First-principles data

GW (G₀W₀@r2SCAN) predicts that Sr₄Hf₃TiO₁₂ (strontium hafnium titanium oxide) [P1̄, #2] (start: r²SCAN) has a calculated band gap Eg of 4.84 eV.

r2SCAN+rVV10 predicts that SrZnSe2 [I-42d] (remark: no self-trapped carrier was found) has a self-trapped hole (STH) binding energy of 0.00 eV.

r2SCAN+rVV10 predicts that CrB-type scandium monosilicide has a net magnetic moment μ of 0.00 Bohr magnetons per atom.

hybrid DFT (HSE06) predicts that Co₁₆CrGe₇O₃₂ [P4̄3m, #215] has a ΔEf of -1.63 eV per atom.